Relaxed structures from a DFT study of interstitial C near the interface of amorphous Al2O3 on amorphous InGaZn4O7

They can include metastable forms and reference structures, such as a clean host or a free molecule. Learned potentials proposed many of the starting structures, and made any amorphous part.

A periodic cell (Al104CGa22In22O310Zn88, charge +2), relaxed in HSE06:
547
Lattice="11 11 0 -11 11 0 0 0 25.5228" pbc="T T T"
O 2.179 11.303 0.008
Al -7.393 12.345 0.002
Al 3.617 12.338 0.028
Zn 3.582 15.39 0.012
Zn 0.541 1.335 0.115
O -2.436 7.755 0.143
O -5.496 14.886 0.068
O -2.446 18.772 0.115
Zn 0.569 12.338 0.157
O 5.524 14.889 0.152
Al -0.333 4.575 0.311
Al -0.298 15.591 0.311
Zn 2.257 17.967 0.347
Zn 2.257 6.963 0.384
Zn -0.473 7.882 0.36
Zn -5.902 8.62 0.355
Zn 5.103 8.574 0.369
Zn -0.489 18.906 0.374
Ga -4.372 11.501 0.525
Ga 6.63 11.482 0.485
In -3.448 5.8 0.637
O -3.969 9.746 0.592
O 6.99 9.713 0.555
In -3.405 16.855 0.585
O -7.782 8.84 0.76
O 3.226 8.817 0.783
O 3.033 5.57 1.418
O 6.028 7.137 1.436
O -4.985 7.212 1.418
Zn -2.35 13.302 1.419
Zn 8.606 13.271 1.386
O 3.02 16.609 1.412
O -7.027 12.886 1.656
O 3.963 12.852 1.688
O -0.577 1.537 1.768
O -0.553 12.528 1.839
O -3.246 3.942 2.039
O -3.213 14.98 2.023
O -0.181 4.463 2.096
O 0.928 7.557 2.08
In -3.196 8.415 2.062
In 7.781 8.459 2.069
O 6.857 12.339 2.094
In -5.289 14.228 2.058
O -0.11 15.466 2.107
O 0.938 18.596 2.111
O -4.188 12.39 2.169
In 5.715 14.174 2.242
Zn 4.519 6.36 2.418
Zn 4.483 17.503 2.37
O -2.256 17.62 2.445
Zn 1.374 5.624 2.535
O -2.387 6.534 2.504
Zn -8.57 8.896 2.588
Zn 1.407 16.695 2.567
Zn 2.464 8.793 2.654
Zn -0.206 10.839 2.729
Zn 10.759 10.897 2.712
O -1.386 9.292 2.938
O -1.416 20.368 2.903
O 1.734 10.607 3.038
Ga 3.083 11.929 3.034
Ga -7.959 12.051 3.029
Zn 0.27 2.781 3.123
O -9.254 10.675 3.062
Zn 0.339 13.76 3.179
O 4.886 15.859 3.299
O -6.097 15.631 3.361
Zn -0.372 7.652 3.547
In -1.924 15.892 3.485
Zn -0.435 18.745 3.531
In -2.092 4.8 3.6
O -7.138 7.925 3.646
O -3.961 9.524 3.633
O 7.002 9.569 3.605
O 2.076 2.457 3.74
O 3.872 7.78 3.657
O 4.409 10.966 3.833
Zn -4.59 11.441 3.839
Zn 6.296 11.62 3.836
O 2.176 13.401 3.8
O -6.536 11.291 3.907
O 1.824 5.413 4.422
Zn 5.353 8.876 4.431
O 5.493 13.528 4.362
O 2.003 16.452 4.444
Zn -5.513 8.679 4.457
Ga 8.67 10.059 4.531
Ga -2.214 9.93 4.56
In 3.474 14.804 4.624
O -0.846 3.385 4.689
O 10.286 11.208 4.711
O -0.813 14.453 4.68
Zn -5.205 5.616 4.843
Zn 5.694 5.695 4.847
O -0.614 11.071 4.773
In 3.24 3.827 4.871
O 1.02 8.3 4.896
O 0.96 19.396 4.912
O -1.09 6.342 5.014
O -5.066 13.599 5.024
O -0.991 17.357 4.991
Zn 1.183 10.244 5.073
Zn -10.003 10.344 5.073
O -3.345 16.148 5.111
Zn 2.633 18.314 5.078
Zn 2.806 7.082 5.204
O -3.395 4.945 5.294
O 7.688 11.461 5.306
O -3.208 11.341 5.37
O 6.376 7.355 5.536
O -4.617 7.272 5.589
In 0.296 4.827 5.747
Zn -6.959 10.949 5.723
Zn 4.294 11.399 5.735
C -6.163 13.413 5.68
In 0.424 15.836 5.722
O -2.027 19.703 5.742
Ga -2.846 17.999 5.846
Zn -1.58 1.584 5.894
Ga -2.832 6.799 5.939
O -2.096 8.656 5.888
O 4.163 5.35 5.971
Zn -1.401 12.254 6.103
O 4.632 15.609 6.1
O -5.674 9.671 6.158
O 5.217 9.736 6.161
O 2.44 11.156 6.215
In 6.441 14.164 6.199
O -8.722 11.074 6.318
In -3.609 14.534 6.258
In -0.206 7.94 6.586
In -0.256 18.912 6.606
O 1.748 3.559 6.669
O -6.097 12.693 6.73
O 1.795 14.548 6.684
Zn -3.981 10.38 6.836
O -7.759 7.764 6.867
O 3.268 7.829 6.937
Zn 6.705 10.825 6.909
O 5.371 12.432 7.027
Zn 1.504 1.635 7.072
Zn 1.616 12.615 7.054
O 8.176 13.407 7.167
Zn -5.745 8.065 7.272
Zn 5.325 8.176 7.263
O -2.603 13.233 7.349
O 0.571 6.143 7.412
O 0.57 17.117 7.423
Zn 2.717 9.601 7.54
O -0.321 1.459 7.598
O 0.731 9.388 7.626
Zn -8.458 9.484 7.679
O -0.176 12.382 7.674
O -2.245 17.946 7.678
O 0.614 20.333 7.731
Zn 4.713 5.218 7.809
O -2.26 6.836 7.753
O -4.679 15.1 7.931
Zn 4.683 16.054 7.999
O 6.267 15.018 8.199
Zn 2.335 17.735 8.238
Zn 2.35 6.801 8.259
Ga 1.985 3.865 8.522
O 5.649 6.771 8.548
O -4.109 9.55 8.504
O 6.8 9.677 8.467
Ga 1.969 14.806 8.534
Zn -1.312 2.84 8.562
O -5.426 6.711 8.562
Zn -6.846 12.158 8.637
Zn 4.266 12.17 8.605
Zn -1.111 13.766 8.729
Zn -0.02 21.863 8.694
Zn 0.087 10.766 8.757
Zn 7.011 13.356 8.839
Zn -3.688 5.604 8.851
O -7.111 10.269 8.88
O -8.481 13.125 8.881
O 2.58 13.108 8.92
Zn -3.946 13.547 8.912
Zn -3.664 16.727 8.866
Zn -0.741 5.703 8.963
O 3.846 10.3 8.969
Zn -0.757 16.697 8.964
O 3.187 5.115 9.059
In 8.374 8.549 9.141
O 3.099 16.101 9.126
In -2.509 8.423 9.233
O -2.259 15.453 9.304
O 0.428 4.039 9.439
O -2.195 4.448 9.361
O 0.387 14.977 9.44
O -1.487 10.142 9.785
O 9.498 10.155 9.774
O -5.324 12.498 9.802
O 2.372 18.78 9.814
O 2.355 7.718 9.903
O 5.7 12.405 9.959
Zn -5.242 10.176 10.064
Zn 5.72 10.247 10.123
O 8.573 13.043 10.114
O -2.392 13.065 10.145
O -0.604 7.17 10.242
O -9.789 10.976 10.257
O 1.2 10.969 10.346
O -0.535 18.112 10.254
O -3.466 7.056 10.448
Zn -5.46 7.244 10.419
Zn 5.546 7.288 10.415
O -3.43 18.128 10.413
In -8.121 9.622 10.729
In 2.864 9.593 10.745
Ga -2.434 11.385 10.881
Ga 8.557 11.393 10.899
In -8.87 12.712 11.004
In 2.187 12.691 11.027
Ga 1.109 18.283 11.032
Ga -2.565 3.683 11.135
Ga 1.041 7.28 11.072
Zn 3.463 5.135 11.199
O -6.218 8.834 11.235
Ga -2.567 14.698 11.158
O 4.78 8.837 11.263
O -4.404 14.89 11.285
Zn 3.48 16.094 11.275
Zn 0.412 4.405 11.41
O 7.163 10.412 11.429
O -3.882 10.485 11.413
Ga -5.621 13.467 11.365
Ga 5.425 13.469 11.422
O -7.311 14.197 11.438
O 6.614 14.9 11.368
Zn 0.434 15.409 11.428
Zn -0.196 20.999 11.429
Zn -0.198 10.029 11.507
O 3.722 14.179 11.51
Zn -1.994 17.978 11.74
Zn -2.05 6.941 11.801
O 3.52 11.306 11.843
O -7.453 11.352 11.77
O -1.383 15.954 11.832
O -1.393 4.949 11.865
O 4.953 6.138 11.939
O 1.695 5.787 12.043
O -6.053 6.141 11.972
O 1.721 16.792 12.03
O 1.221 19.821 12.03
O 1.177 8.804 12.077
O 0.725 2.667 12.176
O 9.814 11.442 12.216
O 0.736 13.659 12.167
O -1.239 11.451 12.255
O -1.617 8.662 12.668
O -1.573 19.662 12.658
Zn -4.529 5.291 12.803
Zn -4.536 16.289 12.776
O -2.539 2.642 12.905
O -2.543 13.686 12.907
Zn -6.256 7.849 12.999
Zn 4.744 7.84 13.003
Zn -3.273 9.605 13.039
Zn 7.757 9.576 13.058
O -5.357 12.65 13.095
Ga -0.808 1.997 13.17
O 5.645 12.639 13.156
Ga -0.809 13.02 13.174
Al -6.852 11.543 13.395
Al 4.144 11.532 13.444
O -3.001 6.241 13.633
O -3.001 17.236 13.602
Zn -0.006 8.574 13.734
Zn 0.041 19.584 13.699
Zn -1.334 5.284 13.83
Zn -1.33 16.299 13.805
O 3.013 7.54 13.886
O 3.012 18.55 13.884
Al 2.009 6.081 14.039
O -4.655 8.34 14.11
O 6.353 8.325 14.115
Ga -3.89 13.424 14.122
Ga 7.123 13.426 14.139
Zn -6.69 14.27 14.095
Zn 4.32 14.258 14.11
Al 2.018 17.085 14.052
Zn 1.576 2.694 14.172
O 2.724 4.438 14.231
O 0.222 6.667 14.247
O -7.798 12.672 14.238
Zn 1.588 13.686 14.172
O 2.731 15.438 14.229
O 0.23 17.67 14.226
O -6.768 10 14.325
O 3.204 12.663 14.297
O -4.82 15.071 14.333
O 0.215 1.256 14.446
O -0.474 3.726 14.411
O 4.236 9.983 14.355
O 0.213 12.26 14.443
O -0.472 14.735 14.393
O 6.191 15.07 14.358
O 7.215 10.64 14.629
O -3.8 10.661 14.617
O 1.246 20.639 14.843
O 1.237 9.632 14.853
Al -3.436 7.328 14.99
Al -8.137 8.936 14.951
Al 2.856 8.925 14.954
Al -3.423 18.31 14.976
Al -5.214 9.776 15.264
Al 5.797 9.761 15.27
Al -10.63 11.004 15.578
Al 0.371 11.007 15.577
O -1.959 7.835 15.848
O -3.199 12.895 15.766
O 7.806 12.889 15.783
O -1.944 18.819 15.838
O 4.346 5.69 16.008
O 1.828 6.014 15.993
O -1.287 10.427 15.963
O 9.716 10.422 15.968
Al -2.873 11.187 15.988
Al 8.128 11.181 15.999
O 4.342 16.695 16.012
O 1.818 17.014 15.986
Al -0.236 3.777 16.126
Al 0.197 6.711 16.074
Al -0.24 14.776 16.114
Al -5.106 15.779 16.063
Al 5.895 15.782 16.074
Al 0.182 17.715 16.056
Al 2.961 4.445 16.152
O -4.194 6.383 16.238
O -6.41 14.242 16.16
O 4.591 14.251 16.176
Al 2.959 15.447 16.154
O -4.179 17.371 16.231
O 1.498 3.261 16.266
O 1.494 14.264 16.264
O -0.893 5.423 16.594
O -7.812 8.424 16.591
O 3.181 8.412 16.596
O -5.676 11.163 16.56
O 5.33 11.164 16.567
O -0.902 16.419 16.577
O -4.629 8.905 16.701
O 6.375 8.9 16.708
O -3.602 4.163 16.986
Al -1.27 8.97 16.976
O -3.609 15.155 16.977
Al -1.268 19.962 16.971
O 0.33 8.194 17.076
O -10.093 11.545 17.078
O 0.903 11.546 17.08
Al -6.16 12.784 17.12
Al 4.841 12.784 17.125
O 0.334 19.192 17.067
O -1.152 13.876 17.247
O -1.151 2.881 17.258
Al 3.506 6.499 17.403
Al 3.517 17.496 17.413
Al 1.617 2.006 17.543
Al 1.617 13.007 17.54
Al -3.039 13.538 17.529
Al 7.96 13.541 17.536
Al -2.459 16.37 17.534
Al -2.446 5.365 17.552
O -3.265 11.022 17.73
O 7.735 11.01 17.738
Al -4.575 7.461 17.798
Al 6.417 7.459 17.798
Al 1.922 8.655 17.836
Al 1.924 19.652 17.83
O 3.066 4.734 17.931
O -7.716 12.536 17.943
O 3.283 12.539 17.948
O 3.066 15.738 17.934
Al -4.916 10.246 17.976
Al 6.08 10.246 17.985
O -4.833 13.338 18.21
O 6.169 13.341 18.215
O -5.973 6.563 18.439
O 5.021 6.556 18.427
O -3.214 6.602 18.569
O 2.419 7.2 18.627
O -3.221 17.6 18.564
O 2.425 18.2 18.625
O -1.522 9.439 18.673
O -1.515 20.431 18.668
O -8.784 10.034 18.839
O 2.218 10.038 18.843
O 1.09 2.951 18.932
O 1.09 13.952 18.93
Al -0.807 3.075 19.106
O -1.831 4.579 19.106
O -5.007 8.824 19.079
O 5.971 8.82 19.076
O -2.213 12.906 19.093
O 8.788 12.898 19.095
Al -0.806 14.08 19.102
O -1.831 15.582 19.09
Al -2.059 11.147 19.241
Al 8.937 11.137 19.237
Al -7.674 11.338 19.243
O -5.915 11.128 19.317
O 5.086 11.134 19.328
Al 3.327 11.343 19.252
Al 2.507 4.195 19.485
Al 2.512 15.189 19.484
Al -5.261 14.101 19.721
Al 5.741 14.1 19.728
O -4.547 4.695 20.06
O 1.132 5.304 20.066
Al -5.806 5.935 20.079
Al 5.186 5.931 20.067
O 0.725 8.418 20.145
Al -1 8.514 20.067
O -7.058 14.111 20.096
O 3.944 14.114 20.104
O -4.55 15.694 20.055
O 1.145 16.297 20.074
Al -2.818 16.631 20.142
O 0.736 19.409 20.146
Al -0.988 19.507 20.059
Al -2.819 5.633 20.153
Al 2.019 6.968 20.33
O 10.677 11.249 20.263
O -0.331 11.256 20.268
Al 2.035 17.962 20.331
Al -9.815 10.144 20.418
Al 1.178 10.149 20.418
O -1.669 7.006 20.471
O -1.67 18.004 20.46
O 3.564 5.58 20.625
Al -5.949 8.646 20.568
Al 5.029 8.644 20.562
O -3.24 10.818 20.564
O 7.752 10.799 20.553
O 3.575 16.584 20.639
Al -4.897 11.344 20.838
O -8.548 11.422 20.785
O 2.44 11.428 20.787
O -0.477 3.029 20.943
Al 6.102 11.34 20.863
O -0.472 14.031 20.946
O -7.677 8.339 20.975
O 3.305 8.336 20.978
O -5.105 13.061 21.143
O -5.14 7.16 21.189
O 5.844 7.158 21.176
O 5.896 13.064 21.152
Al 0.562 4.364 21.406
Al 0.58 15.354 21.415
O -1.461 20.191 21.644
Al -0.262 1.427 21.658
O -1.475 9.194 21.654
O -5.688 9.991 21.66
O 5.286 9.983 21.657
Al -0.257 12.429 21.67
Al -6.755 13.623 21.83
Al 4.246 13.63 21.842
O 2.179 3.755 22.021
O -2.631 5.555 22.023
O 2.194 14.755 22.042
O -2.618 16.549 22.017
O 1.832 6.645 22.134
O 1.844 17.643 22.137
Al -1.968 7.299 22.193
Al -2.591 10.495 22.23
Al 8.409 10.482 22.214
Al -1.971 18.3 22.181
O -10.034 10.062 22.357
O 0.95 10.076 22.356
Al 3.278 5.336 22.48
O -1.759 12.133 22.544
O 9.23 12.127 22.514
Al 3.289 16.339 22.501
Al -8.647 11.314 22.57
Al 2.345 11.316 22.575
Al -8.016 8.071 22.739
Al 2.975 8.063 22.747
O -7.042 12.149 22.778
O 3.949 12.148 22.773
O -6.292 15.081 22.783
O 4.708 15.077 22.818
O 1.06 1.605 22.927
O -0.213 4.816 22.949
O 1.064 12.615 22.94
O -3.364 7.941 23.004
O 7.625 7.957 22.968
O -4.153 11.322 23.021
O 6.833 11.308 22.984
O -0.196 15.811 22.958
Al -5.017 7.218 23.074
Al 5.97 7.227 23.052
O -6.782 6.832 23.163
O 4.211 6.818 23.15
Al -2.043 4.576 23.321
O -0.559 7.496 23.283
Al -2.02 15.574 23.313
O -0.565 18.489 23.273
Al -0.382 20.309 23.349
Al -0.379 9.314 23.36
Al -5.92 10.572 23.38
Al 5.057 10.56 23.377
O -3.424 14.376 23.384
O 7.555 14.375 23.384
O -7.731 9.847 23.485
O 3.251 9.843 23.49
Al 7.888 12.653 23.528
Al 0.828 6.351 23.647
Al -3.096 12.655 23.567
Al 0.828 17.36 23.641
Al 1.627 3.265 23.739
Al 1.646 14.266 23.76
O -2.027 9.956 23.898
O 8.969 9.951 23.882
Al -4.942 15.229 23.923
Al 6.046 15.213 23.983
O 2.274 5.084 24.059
O -5.227 8.877 24.094
O 5.748 8.854 24.082
O 2.281 16.091 24.083
O -4.469 5.877 24.204
O 1.949 7.853 24.231
O -4.453 16.885 24.171
O 1.943 18.87 24.212
Al -3.299 8.902 24.539
Al 7.684 8.905 24.513
O -8.013 13.727 24.738
O 2.998 13.729 24.77
Al -8.876 9.569 24.989
Al 2.133 9.556 25.014
O 0.374 3.165 25.063
O -1.937 4.743 25.1
O 0.308 9.534 25.079
O -5.951 11.411 25.09
O 5.04 11.406 25.068
O 0.387 14.16 25.089
O -1.907 15.744 25.097
O 0.3 20.539 25.07
O -3.018 12.498 25.307
O 7.993 12.461 25.251
O 0.356 6.132 25.416
O 0.355 17.161 25.422
Zn 3.547 4.398 25.489
O -8.829 11.311 25.512
